Calculated properties

Ge7C [P-43m] / GFN1-xTB (tight binding) / ν_VRH: 0.312 / HV (empirical estimate): 5.453 GPa / isotropic aggregate VP: 5.097 km/s / transverse elastic wave velocity in the polycrystal: 2.666 km/s / Debye temperature from elastic constants: 320.5 K
Co4IrNiAl6 [P4mm] / DFT-r2SCAN (remark: doubtful) / magnetic moment: 0.10 μB/atom